## orthorhombic Ag<sub>14</sub>Sb<sub>12</sub>O<sub>37</sub> (Imm2, orthorhombic)
PET-OMat corrected by r²SCAN, by classical dynamics results
activation energy for Ag diffusion in the perfect crystal from MD with a DFT-corrected potential: 0.15 eV
base-10 logarithm of the tracer self-diffusion coefficient of silver at 600 K with no defects introduced (value or upper bound): -5.68 log₁₀ of cm²/s